compound  functional  lattice parameter a [Å]  experiment
cubic ZrC  DFT-LDA  4.642  a = 4.69 Å (face-centred cubic)